| Formula | Space group | Theory | Result | experiment |
|---|---|---|---|---|
| BeSnPbSe$_3$ | I4mm | r2SCAN | density 6.176 g/cm³; mean distance to the nearest neighbour 2.433 Å; lattice constant a 4.216 Å; lattice constant c 17.30 Å; mean distance from the Be site to its 2 nearest neighbours 2.195 Å | - |
| Cs4Ag2AsSb | Amm2 | r2SCAN | density 4.911 g/cm³; mean distance to the nearest neighbour 3.176 Å; lattice constant a 6.734 Å; lattice constant b 11.46 Å; lattice constant c 8.270 Å; mean distance from the Ag site to its 2 nearest neighbours 2.616 Å | - |
| PF$_4$ | P1 | r2SCAN+D3(BJ) | density 2.497 g/cm³; mean distance to the nearest neighbour 1.567 Å; lattice constant a 4.709 Å; lattice constant b 4.768 Å; lattice constant c 7.016 Å; mean distance from the P site to its first shell of neighbours 1.740 Å | - |
| TaV3Ir2Co4 | Pmn21 | r2SCAN | density 12.66 g/cm³; mean distance to the nearest neighbour 2.366 Å; lattice constant a 5.831 Å; lattice constant b 6.543 Å; lattice constant c 6.561 Å | - |
| InScO$_3$ | Pmn2$_1$ | HSE06 | density 6.235 g/cm³; mean distance to the nearest neighbour 2.142 Å; lattice constant a 3.062 Å; lattice constant b 6.106 Å; lattice constant c 11.84 Å; mean distance from the In site to its first shell of neighbours 2.303 Å | - |
| PdPt$_2$Fe | Pmmm | PBEsol | density 16.22 g/cm³; mean distance to the nearest neighbour 2.677 Å; lattice constant a 2.709 Å; lattice constant b 3.803 Å; lattice constant c 5.489 Å; mean distance from the Pd site to its 12 nearest neighbours 2.729 Å | - |
| Gd$_3$Al$_5$O$_{12}$ garnet | - | PBEsol | density 6.015 g/cm³; mean distance to the nearest neighbour 1.875 Å; lattice constant a 12.08 Å; mean distance from the Al site to its first shell of neighbours 1.853 Å | density 5.95 g/cm³ (garnet), a = 12.12 Å (garnet) |
| WZrSe4 | Cmm2 | r2SCAN+rVV10 | density 7.035 g/cm³; mean distance to the nearest neighbour 2.578 Å; lattice constant a 3.469 Å; lattice constant b 13.21 Å; lattice constant c 6.088 Å; mean distance from the Zr site to its 6 nearest neighbours 2.678 Å | - |
| HgNb$_4$C$_2$As | P-6m2 | r2SCAN | density 9.226 g/cm³; mean distance to the nearest neighbour 2.358 Å; lattice constant a 3.277 Å; lattice constant c 12.99 Å; mean distance from the Hg site to its 6 nearest neighbours 3.035 Å | - |
| H4MnO2F2 | C2/m | r2SCAN+rVV10 | density 2.753 g/cm³; mean distance to the nearest neighbour 1.262 Å; lattice constant a 6.327 Å; lattice constant b 7.773 Å; lattice constant c 3.231 Å; β of the conventional cell 101.7 ° | - |
| ordered CsAl$_{0.5}$In$_{0.5}$C$_2$O$_6$ | P-1 | HSE06 | density 3.765 g/cm³; mean distance to the nearest neighbour 1.526 Å; lattice constant a 4.848 Å; lattice constant b 7.457 Å; lattice constant c 8.495 Å; mean distance from the In site to its 6 nearest neighbours 2.142 Å | - |
| YLu3Cu4C4 | Amm2 | r2SCAN | density 8.430 g/cm³; mean distance to the nearest neighbour 2.062 Å | - |